{"compound": "B3 beryllium telluride", "method": "HSE06 with spin-orbit coupling", "HSE06 direct–fundamental gap difference including SOC [eV]": 1.76, "HSE06 band gap reduction due to spin-orbit coupling [eV]": 0.31}
{"compound": "pyrite-type rhodium ditelluride", "method": "r2SCAN+rVV10", "K0 [GPa]": 109}
{"compound": "ZrSm2PbO7", "space_group": "Imma", "method": "r2SCAN", "D_calc [g/cc]": 7.67, "formation energy ΔEcp relative to the most competing phases [meV per atom]": 8}
{"compound": "PtPr2S5", "space_group": "Pbam", "method": "r2SCAN", "D_calc [g/cc]": 6.21, "formation energy ΔEcp relative to the most competing phases [meV per atom]": 22}
{"compound": "Pd4LaB", "space_group": "Pnma", "system": "(015) surface", "method": "r2SCAN", "work function Φ [eV]": 3.78}
{"compound": "Sb4Te3Se6", "space_group": "P-3m1", "method": "r2SCAN+rVV10", "E_form [eV per atom]": -0.16}
{"compound": "Ru2Si", "space_group": "Pnma", "method": "r2SCAN", "E_form [eV per atom]": -0.40}
{"compound": "Al2Zn3IrNi6", "space_group": "P1", "system": "(02-1) surface, no spin", "method": "r2SCAN", "γ_surf [J m-2]": 1.86}
{"compound": "Bi8Ni6Sc6Y3CaK3Se3", "space_group": "P3m1", "method": "r2SCAN+rVV10", "atomic volume [A^3/atom]": 26.2}
{"compound": "Hf10C6As5", "space_group": "P63/mmc", "method": "r2SCAN", "D_calc [g/cc]": 11.53, "formation energy ΔEcp relative to the most competing phases [meV per atom]": 69, "cohesive energy [eV per atom]": 6.89, "DOS at the Fermi level [per eV per atom]": 0.25}
{"compound": "Ni9As8", "space_group": "Fm-3m", "system": "(310) surface, no spin", "method": "PBEsol", "γ_surf [J m-2]": 0.97}
{"compound": "KVO2", "space_group": "R-3m", "method": "r2SCAN", "K0 [GPa]": 116}
{"compound": "Nb15TcC16", "space_group": "Im-3m", "method": "r2SCAN, harmonic", "r2SCAN-calculated lowest optical vibrational frequency at Γ (minus sign for imaginary modes) [cm^-1]": 59, "r2SCAN maximum zone-center phonon frequency without the nonanalytic correction [cm^-1]": 642, "lowest cell-doubling phonon frequency (r2SCAN, negative if imaginary) [cm^-1]": -78, "frequency of the leading phonon instability in r²SCAN (negative, 0 if no mode is unstable) [cm^-1]": -78, "ω_max (r2SCAN) [cm^-1]": 664}
{"compound": "SnZn11Te8Se4", "space_group": "P1", "method": "r2SCAN+rVV10", "atomic volume [A^3/atom]": 26.8}
{"compound": "OsZnLi2O6", "space_group": "R3", "method": "r2SCAN+rVV10", "atomic volume [A^3/atom]": 9.7}
{"compound": "SnMg26Se27", "space_group": "Fm-3m", "method": "HSEsol", "E_form [eV per atom]": -1.39}